[DFT-HSE06] chalcopyrite CdSnAs2, +1% [110] uniaxial strain: computed minimum direct band gap = 0.221 eV, energy relative to the unstrained structure = 0.691 meV atom⁻¹, applied uniaxial stress (σ > 0 for tension) = 0.739 GPa [experimental value: unstrained CdSnAs2 (chalcopyrite, I-42d): band gap 0.26 eV (0 K)]
[DFT-PBEsol] GaB4P5 (R3m): formation energy from the elements = -0.27 eV/atom
[MACE-MPA-0 (machine-learned potential)] Nb4TaMo (P-3m1): bulk modulus B_0 = 197 GPa
[rev-vdW-DF2] VPd2Cu (P4/mmm): cell volume per atom = 13.7 Å³/atom
[DFT-PBEsol] ilmenite-type ZnSiO3 (R-3), -0.75% uniaxial strain along [1-100]: lowest q = 0 optical phonon frequency ν_opt (minus sign if imaginary) = 141.7 cm^-1
[WC] ordered Mg0.5Zn0.5Se (P3m1): bulk modulus B_0 = 53 GPa
[DFT-HSE06] AuInSn (Pmn21): computed energy band gap = 0.00 eV
[r2SCAN+rVV10] InAlO3 (R3m): computed energy band gap = 2.89 eV
[DFT-r2SCAN] ordered Na0.5Cs0.5SrCl3 (R3): lowest q = 0 optical phonon frequency ν_opt (minus sign if imaginary) = 32.16 cm^-1, relative permittivity ε_r (electronic contribution, averaged over directions) = 2.436, directionally averaged long-wavelength refractive index = 1.561, extraordinary minus ordinary refractive index = -0.007
[DFT-r2SCAN] LaAu2Zn2B (P4/mmm): density of electronic states g(E) within roughly 0.2 eV on either side of the Fermi level = 0.578 states/eV per atom, intraband plasma frequency ω_p (isotropic average) = 4.056 eV, ħω_p,ab = 4.585 eV, ħω_p,c = 2.702 eV, mean ρ_0 × λ over crystal directions = 15.20 10⁻¹⁶ Ω m², ρ_0λ within the basal plane = 11.90 10⁻¹⁶ Ω m²
[DFT-PBEsol] LaHfC (Pmmn): electrical resistivity at 300 K = 49.1 μΩ·cm
[AM05+SOC] CoPt3 (R-3m): density of electronic states g(E) within roughly 0.2 eV on either side of the Fermi level = 1.157 states/eV per atom, maximum spin magnetic moment on a single atom = 1.947 μ_B, maximum magnitude of the site-projected orbital moment = 0.099 μ_B [experimental value: CoPt3 (L1_2 ordered, Pm-3m): ordered moment 1.64 μB (for Co, bulk, chemically ordered, polarized neutron scattering)]
[DFT-PBEsol] B19 TiPd, applied [001]–[100] shear of +1.12%: density of electronic states g(E) within roughly 0.2 eV on either side of the Fermi level = 1.177 states/eV per atom, mean Fermi velocity ⟨v_F⟩ = 2.965 10⁵ m/s, energy relative to the unstrained structure = 0.190 meV atom⁻¹, σ_shear = 0.405 GPa
[HLE17] PbWO5 (Cm) (remark: doubtful): hole effective mass (harmonic mean over directions) = 2.165 m0
[DFT-r2SCAN] Sc3HfCu2 (P4/mmm): density of electronic states g(E) within roughly 0.4 eV on either side of the Fermi level = 0.904 states/eV per atom
[SevenNet-0 (machine-learned potential)] BaSrBiTaO6 (Cm): cell volume per atom = 15.7 Å³/atom
[DFT-r2SCAN] FeGa2Se4 (I-42m): bulk modulus B_0 = 44 GPa
[r2SCAN-L] ordered MoSi0.5Ge0.5 (Cmmm): cell volume per atom = 15.1 Å³/atom
[DFT-PBEsol] Mg2AlSi (Amm2): formation energy from the elements = -0.01 eV/atom
[DFT-r2SCAN] MgCd2Te3 (Cc): cell volume per atom = 34.7 Å³/atom
[HSE06+D3(BJ)] ordered SnS1.5Te0.5 (P-3m1): computed energy band gap = 1.12 eV
[DFT-PBEsol] MgCdZn4S6 (Pmm2): bulk modulus B_0 = 72 GPa
[WC] ZnTiIrGa (F-43m): computed minimum direct band gap = 0.540 eV
[r2SCAN-L] ZrSSe (Pnma): computed energy band gap = 1.04 eV [experimental value: ZrSSe (P-3m1): band gap 1.46 eV (single crystal, n-type, approximate)]